Calculated properties

Si(111):H (one H per top-layer Si), reaction Si-H* + AlMe3 → Si-AlMe2* + CH4 (ligand exchange on a hydrogen-ended surface), periodic cell with a 1.15 nm² cross section by rev-vdW-DF2//r²SCAN+rVV10 (remark: not checked against measurements) => adsorption energy prior to reaction (negative values indicate binding) -0.46 eV, overall reaction energy ΔE (isolated reactants → isolated products) -0.74 eV, reaction energy from isolated reactants to adsorbed products (before desorption) -0.90 eV, gaseous product desorption energy 0.15 eV